Calculated properties

Pd14PtBi in Amm2 was studied in r2SCAN, where its Pd 4d PDOS at EF (states/eV/Pd atom) equals 1.34, its Pt 5d PDOS at EF (states/eV/Pt atom) equals 1.20, its Bi 6s PDOS at EF (states/eV/Bi atom) equals 0.11 and its Bi 6p PDOS at EF (states/eV/Bi atom) equals 0.23. Within r2SCAN, orthorhombic Sr2Pt3Si5 in Ibam is found to have a Sr 4d PDOS at EF (states/eV/Sr atom) of 0.26, a Pt 5d PDOS at EF (states/eV/Pt atom) of 0.17 and a Si 3p PDOS at EF (states/eV/Si atom) of 0.27. Within r2SCAN, monoclinic LaMg3Pd in P2_1/m is found to have a La 5d PDOS at EF (states/eV/La atom) of 0.94, a La 4f PDOS at EF (states/eV/La atom) of 0.095 and a Pd 4d PDOS at EF (states/eV/Pd atom) of 0.11. Within r2SCAN, Zr5Sn in Cmmm is found to have a Zr 4d PDOS at EF (states/eV/Zr atom) of 0.86, a Sn 5s PDOS at EF (states/eV/Sn atom) of 0.022 and a Sn 5p PDOS at EF (states/eV/Sn atom) of 0.26. Within r2SCAN, hexagonal Zr5GaBi3 in P6_3/mcm is found to have a Zr 4d PDOS at EF (states/eV/Zr atom) of 0.59, a Ga 4s PDOS at EF (states/eV/Ga atom) of 0.015, a Ga 4p PDOS at EF (states/eV/Ga atom) of 0.11, a Bi 6s PDOS at EF (states/eV/Bi atom) of 0.014 and a Bi 6p PDOS at EF (states/eV/Bi atom) of 0.085. Within r2SCAN, La3Pt2Si4 in C2/m is found to have a La 5d PDOS at EF (states/eV/La atom) of 0.58, a La 4f PDOS at EF (states/eV/La atom) of 0.064, a Pt 5d PDOS at EF (states/eV/Pt atom) of 0.24 and a Si 3p PDOS at EF (states/eV/Si atom) of 0.31. rhombohedral ordered Sr0.75Ca0.25Al2 in R3m was studied in r2SCAN, where its Sr 4d PDOS at EF (states/eV/Sr atom) equals 0.44, its Ca 3d PDOS at EF (states/eV/Ca atom) equals 0.39 and its Al 3p PDOS at EF (states/eV/Al atom) equals 0.36. Within r2SCAN, tetragonal TaNbMo in I4mm is found to have a Ta 5d PDOS at EF (states/eV/Ta atom) of 0.70, a Nb 4d PDOS at EF (states/eV/Nb atom) of 0.72 and a Mo 4d PDOS at EF (states/eV/Mo atom) of 0.82. monoclinic Ni3Cu2Zn2 in C2/m was studied in r2SCAN, where its Ni 3d PDOS at EF (states/eV/Ni atom) equals 0.95, its Cu 3d PDOS at EF (states/eV/Cu atom) equals 0.10 and its Zn 3d PDOS at EF (states/eV/Zn atom) equals 0.012. SrLa2Sn2 in P4/mbm was studied in r2SCAN, where its Sr 4d PDOS at EF (states/eV/Sr atom) equals 0.29, its La 5d PDOS at EF (states/eV/La atom) equals 0.39, its La 4f PDOS at EF (states/eV/La atom) equals 0.054, its Sn 5s PDOS at EF (states/eV/Sn atom) equals 0.002 and its Sn 5p PDOS at EF (states/eV/Sn atom) equals 0.23. tetragonal Ag2Au3 in I4/mmm was studied in r2SCAN, where its Ag 4d PDOS at EF (states/eV/Ag atom) equals 0.043 and its Au 5d PDOS at EF (states/eV/Au atom) equals 0.078. Within r2SCAN, tetragonal Sr2IrO4 in I4/mmm is found to have a Sr 4d PDOS at EF (states/eV/Sr atom) of 0.039, an Ir 5d PDOS at EF (states/eV/Ir atom) of 1.21 and an O 2p PDOS at EF (states/eV/O atom) of 0.19.